Formula & Case & Functional & Remark & Energy relative to the polar Pca21 film [meV per formula unit] \\
\hline
titanium-doped ZrO$_{2}$, antipolar orthorhombic phase (Pbca), dopant concentration 12.5% of cation sites & polar-phase (001) in-plane lattice, ε$_{∥}$ = -2%, this phase in its lowest-energy epitaxial orientation, single quasirandom Zr$_{28}$Ti$_{4}$O$_{64}$ supercell & HSE06 on r2SCAN+rVV10 geometries & not checked against measurements & -14.6 \\
t-HfO$_{2}$:La (P42/nmc) with 12.5% La on the cation sublattice and 3.12% charge-compensating V_O on the O sublattice & polar-phase (111) in-plane lattice, ε$_{∥}$ = 0%, this phase in its lowest-energy epitaxial orientation, single quasirandom Hf$_{28}$La$_{4}$O$_{62}$ supercell & LDA & the same calculation in r2SCAN+rVV10 missed its lab check; the tetragonal cell is distorted, and is tetragonal only on average; nearer to cubic than to tetragonal & -24.8 \\
t-HfO$_{2}$:Gd (P42/nmc) with 12.5% Gd on the cation sublattice and 3.12% charge-compensating V_O on the O sublattice & polar-phase (001) in-plane lattice, ε$_{∥}$ = -2%, this phase in its lowest-energy epitaxial orientation, single quasirandom Hf$_{28}$Gd$_{4}$O$_{62}$ supercell & HSE06 on r2SCAN+rVV10 geometries & the same calculation in r2SCAN+rVV10 missed its lab check; the tetragonal cell is distorted, and is tetragonal only on average & -21.1 \\
ZrO$_{2}$ + 6.25 at.% La (cation basis), orthorhombic Pbca, antipolar, with 1.56% of O sites empty to balance the dopant charge & polar-phase (001) in-plane lattice, ε$_{∥}$ = -3%, this phase in its lowest-energy epitaxial orientation, single quasirandom Zr$_{30}$La$_{2}$O$_{63}$ supercell & LDA & not checked against measurements & -71.9 \\
polar orthorhombic ZrO$_{2}$ (space group 29) with cation-site Ba at 6.25% and compensating O vacancies on 3.12% of the O sublattice & polar-phase (111) in-plane lattice, ε$_{∥}$ = 0%, this phase in its lowest-energy epitaxial orientation, single quasirandom Zr$_{30}$Ba$_{2}$O$_{62}$ supercell & HSE06 on r2SCAN+rVV10 geometries & not checked against measurements & 0.0 \\
tetragonal (P42/nmc) ZrO2 with Ga on 6.25% of the cation sites and compensating vacancies on 1.56% of the O sites & clamped to the polar phase's (111) plane at +2% biaxial strain, in its own lowest orientation, one quasi-random Zr30Ga2O63 cell & r2SCAN+rVV10 & this method missed its lab check; the tetragonal cell is distorted, and is tetragonal only on average & -2.3 \\
HfO$_{2}$ + 12.5 at.% Sc (cation basis), orthorhombic Pbca, antipolar, with 3.12% of O sites empty to balance the dopant charge & polar-phase (111) in-plane lattice, ε$_{∥}$ = +2%, this phase in its lowest-energy epitaxial orientation, single quasirandom Hf$_{28}$Sc$_{4}$O$_{62}$ supercell & HSE06 on r2SCAN+rVV10 geometries & not checked against measurements & -2.5 \\
polar orthorhombic HfO$_{2}$ (space group 29) with cation-site Lu at 6.25% and compensating O vacancies on 1.56% of the O sublattice & polar-phase (111) in-plane lattice, ε$_{∥}$ = 0%, this phase in its lowest-energy epitaxial orientation, single quasirandom Hf$_{30}$Lu$_{2}$O$_{63}$ supercell & r2SCAN+rVV10 & not checked against measurements & 0.0 \\